monoclinic ScAlO3 (No. 12) by DFT (PBEsol) -> effective mass of electrons 1.31 m0
rhombohedral CoCuOSe (No. 160) by DFT (PBE) -> effective mass of electrons 0.51 m0
monoclinic Al4Ga4As7Sb (No. 6), -2% [001] uniaxial strain by DFT (PBEsol) -> effective mass of electrons 0.06 m0
monoclinic ordered Mg0.5Zn0.5Cl2 (No. 12), under biaxial strain of +1.2% in the (100) plane by PBE+D3(BJ) -> effective mass of electrons 0.47 m0
monoclinic ZnMgSi2O6 (No. 8), -1% [010] uniaxial strain by optB88-vdW -> effective mass of electrons 0.39 m0
orthorhombic ordered Mo0.75W0.25S2 (No. 44), +1.5% [100] uniaxial strain by GFN1-xTB (tight binding) (remark: doubtful: it relaxed to a cell whose proportions differ from the given one's by over 8%) -> effective mass of electrons 0.81 m0
α-Bi2SeO5 by r²SCAN+D4 (remark: doubtful) -> effective mass of electrons 0.75 m0
Zr3Si3N8 (R3) by DFT (PBEsol) -> effective mass of electrons 1.13 m0
trigonal TiGeSi2O8 (No. 156) by SCAN (remark: doubtful) -> effective mass of electrons 4.96 m0
Ba3ZrTi2O9 (P4/mmm), +4.5% shear strain between [110] and [001] by DFT (PBEsol) -> effective mass of electrons 0.63 m0
HfSi3C4 (P3m1) by DFT (PBEsol) -> effective mass of electrons 0.42 m0
Sc5Al3N8 (R-3m), at 4 GPa by DFT-LDA (remark: doubtful: the gap is so narrow that the bands may be inverted) -> effective mass of electrons 0.31 m0
orthorhombic ZnNaHCl2 (No. 47), pressurized to 15 GPa by DFT-LDA -> effective mass of electrons 0.65 m0
monoclinic Al3As3N8 (No. 6) by DFT (PBEsol) -> effective mass of electrons 0.33 m0
fluorite-type magnesium fluoride by DFT (PBE) -> effective mass of electrons 0.49 m0
orthorhombic germanium monosulfide (No. 62) by rSCAN -> effective mass of electrons 0.26 m0
tetragonal ZrOS (P4/nmm), +2% uniaxial strain along [110] by DFT (PBEsol) -> effective mass of electrons 0.41 m0
tetragonal lead titanate (No. 99), under biaxial strain of -1.6% in the (110) plane by PBE+U (remark: doubtful) -> effective mass of electrons 0.90 m0
monoclinic MnCdSSe (No. 8) by DFT (PBEsol) (remark: doubtful: the gap is so narrow that the bands may be inverted) -> effective mass of electrons 0.06 m0
tetragonal Ti5SiN8 (No. 82) by GLLB-SC -> effective mass of electrons 1.27 m0
trigonal MoWSTe3 (No. 156), -1% [11-20] uniaxial strain by DFT-LDA (remark: doubtful) -> effective mass of electrons 0.50 m0
Sr2TiSnO6 (Fm-3m) by DFT (PBEsol) (remark: doubtful) -> effective mass of electrons 3.01 m0
TiSi4C5 (R3m), +2% biaxial strain in the (0001) plane, other dimensions held by mBJ -> effective mass of electrons 0.76 m0
tetragonal titanium dioxide (TiO2) (No. 137), same cell size and shape as HfO2 by r2SCAN meta-GGA -> effective mass of electrons 0.77 m0 [measured: unstrained TiO2 (anatase, I41/amd): electron mass 1 m_e (smallest effective mass, slightly oxygen-deficient)]
SnSeS (P1), -0.5% biaxial strain in the (001) plane by PBE+D3(BJ) (remark: doubtful) -> effective mass of electrons 0.33 m0
tetragonal Al2TiYO6 (No. 121) by rVV10+U -> effective mass of electrons 1.48 m0
scheelite-type silver pertechnetate, +1% [001] uniaxial strain by r2SCAN meta-GGA -> effective mass of electrons 1.14 m0
rhombohedral zinc chloride (ZnCl2) (No. 166) by rev-vdW-DF2 -> effective mass of electrons 0.36 m0
β-tridymite SiO2 (P63/mmc), +2.4% uniaxial strain along [11-20], other dimensions held by LAK -> effective mass of electrons 0.60 m0 [measured: SiO2 (amorphous): electron mass 0.5 m_e (film, tunnelling effective mass, thermally grown thin oxide, Fowler-Nordheim tunnelling)]
monoclinic chromium(II) fluoride (CrF2) (No. 14), +0.75% [100] uniaxial strain by LAK -> effective mass of electrons 2.54 m0
trigonal SnHf2Sr3O9 (No. 164), under biaxial strain of +1.6% in the (0001) plane, other dimensions fixed by DFT (PBEsol) -> effective mass of electrons 0.37 m0
orthorhombic SnZrPb2O6 (No. 25) by optB88-vdW -> effective mass of electrons 0.47 m0